Simulation summary

Task: estimate the ωB97M-V/SMD//B3LYP-D4 result for Si–C bond cleavage by aqueous HF2⁻ in the low-k organosilicate cluster model Si(OH)F2-CH3 (plus 3 explicit H2O, etchant conc. 1 M, proceeding associatively) (remark: this method missed its lab check).
Answer: electronic energy of the reactant complex relative to the isolated reactants -34.6 kJ/mol, electronic energy of transition state 1 (silicon–fluorine bond formation) referenced to the infinitely separated reactants -32.1 kJ/mol, electronic energy of the first intermediate (adduct) relative to the separated reactants -49.9 kJ/mol, electronic energy of the second transition state relative to the separated reactants (Si-F forms and H transfer) 1.9 kJ/mol, electronic energy change on forming the second intermediate (an adduct) from the isolated reactants -8.2 kJ/mol and electronic energy of the third transition state (3 hydrogen transfers) with respect to the isolated reactants 8.4 kJ/mol

Task: estimate the LDA result for charge-compensated Y-doped tetragonal ZrO2 (P42/nmc) with Y on 6.25% of cation sites and vacancies on 1.56% of O sites (Zr30Y2O63 SQS supercell, one configuration, matched to the polar phase's (001) plane at -3% biaxial strain, own lowest-energy orientation) (remark: the same calculation in r2SCAN+rVV10 missed its lab check).
Answer: energy relative to the polar o-phase (Pca2_1) film -59.3 meV per formula unit

Task: estimate the ωB97M-V//PBE0-D3(BJ) result for the gas-phase reaction Ni(PMe3)2 → Ni(PMe3) + PMe3 (remark: this method missed its lab check; unsure, as CCSD(T) disagrees; spin-contaminated; a ground state's spin is unsure).
Answer: bond dissociation energy at 298 K (as an enthalpy) 172.4 kJ/mol, ΔrG (298 K, 1 bar) 123 kJ/mol, ΔrG (500 K, 1 bar) 88 kJ/mol and ΔrG (700 K, 1 bar) 52 kJ/mol

Task: estimate the PBEsol on HSE06 geometries result for a calcium-for-indium substitution (CaIn) in bixbyite In2O3 [Ia-3, no. 206] (charge 0, spin 1/2, on the In site with 6 O at a mean 2.18 Å, about C1 symmetry, nucleus: O with 4 In at 2.12 to 2.25 Å, 2.71 Å from the atom with the most spin) (remark: a lower, rearranged state exists).
Answer: isotropic ¹⁷O HFCC -4.00 MHz, anisotropic part b of the ¹⁷O hyperfine interaction (A∥ = a_iso + 2b) -17.8 MHz, quadrupolar coupling constant χ of oxygen-17 -2.42 MHz and site spin magnetisation (Voronoi-cell integration) 0.111 electrons

Q: What does r2SCAN give for V_O in a-In-Ga-Zn-O (In:Ga:Zn = 5:1:3) (number of atoms: 168, sample index: 2) (remark: a learned potential made the glass; not checked against measurements; corrected for the glass's own relaxation)?
A: The long-range migration barrier from the lowest-energy site, charge state +2 is 1.18 eV.

Task: estimate the r²SCAN+rVV10 result for wurtzite GaN with Li on 2.08% of the cation sites and Zr on 4.17% of the cation sites (stress-free, one quasi-random Ga45Zr2LiN48 cell).
Answer: effective coordination number of Ga 4.0, mean bond distance of Ga to its bonded neighbours 1.946 angstrom, effective coordination number of Zr 4.0, mean bond distance of Zr to its bonded neighbours 2.055 angstrom, effective coordination number of Li 4.0 and mean bond distance of Li to its bonded neighbours 2.027 angstrom

Task: estimate the r²SCAN+rVV10 result for a free-standing HfO2 slab (parent phase: polar orthorhombic Pca21, orientation: (011), cation layers: 8) (polar axis along c, 4 H2O adsorbed on each surface per 37 Å² cell) (remark: not checked against measurements).
Answer: cation layer 7–8 spacing change vs. bulk (layer 1 at the positive polar face) 0.5 %

Task: estimate the r2SCAN result for Al–Gd co-doped polar o-phase HfO2 (Pca2_1) with Al on 3.12% and Gd on 3.12% of cation sites, compensated by vacancies on 1.56% of O sites (zero stress, one Hf30AlGdO63 SQS supercell, coherent switching path through the t-phase) (remark: the same calculation in r2SCAN+rVV10 missed its lab check; the tetragonal structure is distorted; real films switch at far lower fields).
Answer: intrinsic coercive field from the maximum slope of the switching path, forward 18.3 MV/cm and intrinsic coercive field from max. dE/dP along the path, backward switching 13.1 MV/cm

Task: estimate the optB88-vdW//r²SCAN+rVV10 result for the reaction O-H* + HfCl4 → O-HfCl3* + HCl at a full inhibitor layer of butanethiol (bound by BuSH + OH* → C4H9S* + H2O; 5.2 per nm²), less one molecule per cell, on amorphous InGaZnO4 with 6.9 OH per nm² (1.16 nm² cell) (remark: not checked against measurements; from a constrained structure, not a true saddle; one patch of a glass that a learned potential made; the slab has a lower form; the true top may be higher).
Answer: transition-state energy relative to the separated reactants -0.24 eV, barrier height measured from the adsorbed state 0.72 eV and increase in TS energy caused by the inhibitor, relative to the uninhibited surface, each at its best site 1.42 eV

Q: What does scalar-relativistic LDA give for the Se–Hf pair (neutral atoms, isolated) (different orbitals for different spins, lowest state found) (remark: unlike r2SCAN's)?
A: The net number of unpaired electrons at 0.9 Å is 0.00, the net number of unpaired electrons at 1.3 Å is 2 and the net number of unpaired electrons at 1.4 Å is 0.00.

Q: What does r²SCAN-D4/SMD//B3LYP-D4 with no outer waters give for the aqueous conversion of [Cu(C3H2O4)(H2O)3] (square pyramidal, doublet, ligand bound by 2 carboxyl O) to [Cu(C3H2O4)(H2O)2] (square planar, doublet, ligand bound by 2 carboxyl O) (balanced by liquid water; ligand, in any protonation state: malonate) (remark: not checked against measurements)?
A: The standard ΔG at 25 °C is 5.5 kJ/mol.

Task: estimate the DD-PBE0 on HSE06 geometries result for the zirconium-vacancy pair (ZrSi–VO) in low quartz (SiO2) (charge -1, spin 1/2, about C1 symmetry, nucleus: O with 2 Si at 1.60 to 1.68 Å, 3.91 Å from the atom with the most spin).
Answer: isotropic ¹⁷O HFCC -4.31 MHz, anisotropic part b of the ¹⁷O hyperfine interaction (A∥ = a_iso + 2b) -1.76 MHz, quadrupolar coupling constant χ of oxygen-17 -4.98 MHz and site spin magnetisation (Voronoi-cell integration) 0.013 electrons

Q: What does optB88-vdW//rev-vdW-DF2 give for SiF(CH3)3 adsorbed on Pt(111) (remark: the same calculation in rev-vdW-DF2 missed its lab check on binding energies)?
A: The Gibbs free energy change on adsorption (harmonic) at 200 °C and 10 Pa is 0.51 eV, the Gibbs free energy change on adsorption (harmonic) at 300 °C and 10 Pa is 0.73 eV and the Gibbs free energy change on adsorption (harmonic) at 400 °C and 10 Pa is 0.95 eV.

Task: estimate the rev-vdW-DF2 result for CH3CHCH2 adsorbed on N/Ti-terminated TiN(100).
Answer: longest intra-adsorbate C-H bond length 1.11 angstrom and longest C-C bond length in the adsorbate 1.50 angstrom

Task: estimate the LDA result for polar orthorhombic (Pca21) HfO2 with Al on 6.25% of the cation sites and compensating vacancies on 1.56% of the O sites ((001) film at -1% biaxial strain, one quasi-random Hf30Al2O63 cell, uniform polarization reversal with the polar and spacer layers swapping roles) (remark: the same calculation in r2SCAN+rVV10 missed its lab check; real films switch at far lower fields).
Answer: intrinsic coercive field from the maximum slope of the switching path, forward 10.7 MV/cm and intrinsic coercive field from max. dE/dP along the path, backward switching 8.5 MV/cm

Task: estimate the HSE06 on r²SCAN+rVV10 geometries result for Si in place of Hf at the 180° domain wall on (110) in polar orthorhombic (Pca21) Hf0.5Zr0.5O2 (with the tetragonal pattern reversed and the polar layers in register, cations ordered in planes that alternate along c, charge 0, defect at (0, 0, 0) of the non-polar parent's cell, one defect per 74 Å² of wall) (remark: not checked against measurements).
Answer: magnitude of the defect energy difference between the two domains 0.001 eV

Q: What does rev-vdW-DF2 give for parallel-stacked bilayer WS2 along the AbA BcB → AbA CaC sliding path (ε_biaxial = +1%, registry given bottom first, anions in caps) (remark: not checked against measurements; sensitive to the choice of valence shells)?
A: The shear domain wall energy (Frenkel-Kontorova model) is 0.974 eV/nm, the γDW (tensile, Frenkel-Kontorova) is 1.549 eV/nm and the domain wall (DW) width (tensile type, Frenkel-Kontorova estimate) is 6.44 nm.

Q: What does DD-PBE0 on r²SCAN+rVV10 geometries give for Ba-substituted perovskite SrTiO3 (1 Ba on Sr sites per 4 formula units) ((111) film clamped to the lattice of SrRuO3, space group Pm) (remark: not checked against measurements; for one orientation of the dopants)?
A: The theoretical energy gap is 3.43 eV.

Task: estimate the LAK on r²SCAN geometries result for an In atom (bonded to 5 O at 2.06 to 2.34 Å) in amorphous In-Ga-Zn oxide (In:Ga:Zn = 3:1:1) (defect-free, quenched sample 4) (remark: such values missed their lab check, which had only other elements; a learned potential made the glass).
Answer: ¹¹⁵In C_Q 198 MHz

Q: What does PBEsol give for Cd-doped polar orthorhombic ZrO2 (Pca2₁) with Cd on 3.12% of cation sites and charge-compensating vacancies on 1.56% of O sites (zero external stress, random alloy modelled by one Zr31CdO63 SQS) (remark: not checked against measurements)?
A: The direction-averaged optical permittivity is 5.49.

Task: estimate the RPBE-D3//r²SCAN+rVV10 result for H2O adsorbed on graphite(0001) (0.77 intact molecules per nm²).
Answer: adsorption energy, negative when adsorption is favourable -0.13 eV

Q: What does RPBE//rev-vdW-DF2 give for the H-transfer step from adsorbed CH3CH2CH to the Mo(110) surface, CH3CH2CH* → CH3CH2C* + H* (remark: not checked against measurements)?
A: The energy change of the surface reaction, each species adsorbed on its own is -0.81 eV.

Q: What does PBE0-D3(BJ)//ωB97X-D3(BJ) give for gaseous BCl(OEt) (name: chloro(ethoxo)boron) (remark: not checked against measurements)?
A: The IP_vert is 8.30 eV, the first adiabatic ionization energy is 6.50 eV, the EA_vert is 0.26 eV and the AEA (anion consists of loosely bound fragments) is 0.83 eV.

Task: estimate the LDA result for Y,Ti-codoped t-ZrO2 (P42/nmc) with 6.25% Y and 3.12% Ti on the cation sublattice and 1.56% of O sites vacant for charge compensation (zero external stress, random alloy modelled by one Zr29Y2TiO63 SQS) (remark: not checked against measurements).
Answer: min(apc, bpc, cpc) 5.048 angstrom, middle pseudocubic lattice parameter 5.048 angstrom and largest of the three pseudocubic cell lengths 5.090 angstrom

Q: What does harmonic transition-state theory on RPBE//rev-vdW-DF2 give for the reaction CHCCHCC* → CHCC* + CHC* on Al/Co-terminated CoAl(110)?
A: The log10 of the forward rate constant in s⁻¹ at 200 °C is -4.5, the log10 of the forward rate constant in s⁻¹ at 300 °C is -1.4, the log10 of the forward rate constant in s⁻¹ at 400 °C is 0.8 and the log10 of the reverse reaction rate per site in s⁻¹ at unit coverages and 300 °C is 6.5.

Task: estimate the rev-vdW-DF2 on r²SCAN+rVV10 geometries result for one Ag atom on free-standing monolayer 1H-MoS2 with a 21.8° tilt boundary of pentagons and heptagons, with Mo-Mo bonds (remark: not checked against measurements).
Answer: out-of-plane migration barrier through the layer from the landing site 2.64 eV

Task: estimate the optB88-vdW//rev-vdW-DF2 result for cyclo[C(CH)CHCHCHCH]_ads → cyclo[C(C)CHCHCHCH]_ads + H_ads at the iridium (211) surface (remark: not checked against measurements).
Answer: energy change of the surface reaction, each species adsorbed on its own -0.39 eV

Q: What does RPBE//rev-vdW-DF2 give for Al(CH3)3F* + IrF5* -> Al(CH3)2F* + Ir(CH3)F5* on Al/Ir-terminated IrAl (110) (remark: this method puts whole depositions too far uphill)?
A: The energy change of the surface reaction, each species adsorbed on its own is 0.15 eV.

Task: estimate the PBEsol on r²SCAN geometries result for Ti in solid solution in MoN (molybdenum nitride) [Pnma, no. 62] (chemical potentials bounded by the elemental phases or spontaneous vacancy formation, competing compounds not considered) (remark: the same calculation in r2SCAN missed its lab check; the perfect host can distort, which makes this less sure; this route is in doubt).
Answer: equilibrium activation energy for diffusion by the Mo vacancy mechanism, relative to its most stable site (Mo-rich limit) 4.09 eV and equilibrium activation energy for diffusion by the Mo vacancy mechanism, relative to its most stable site (N-rich limit) 3.02 eV

Task: estimate the CCSD(T)//ωB97X-D3(BJ) result for the gas-phase dissociative ionization e⁻ + ReH2 → ReH⁺ + H + 2 e⁻ (remark: not checked against measurements; a ground state's spin is unsure).
Answer: minimum energy thermochemically required for the reaction at 0 K 9.98 eV

Task: estimate the PBE0-D3(BJ)//ωB97X-D3(BJ) result for the gas-phase dissociative ionization e⁻ + BMe2(NHtBu) → BMe2 + NHtBu⁺ (rearranged) + 2 e⁻ (remark: not checked against measurements).
Answer: minimum energy thermochemically required for the reaction at 0 K 10.27 eV

Q: What does r2SCAN give for an unsupported Ø 1.21 nm nanowire with [100] axial orientation, made of TiSi2 (titanium silicide) [Fddd, no. 70] (crystal axes a, b, c in increasing length, each repeating unit containing 39 atoms as Ti13Si26, conduction along the wire length at 300 K) (remark: not checked against measurements; partly reconstructed from the ideal cut)?
A: The G_ball (ΔEF = -0.2 eV) is 5.98 G₀, the G_ball (ΔEF = -0.1 eV) is 6.04 G₀, the G_ball (ΔEF = +0.1 eV) is 4.73 G₀ and the G_ball (ΔEF = +0.2 eV) is 4.92 G₀.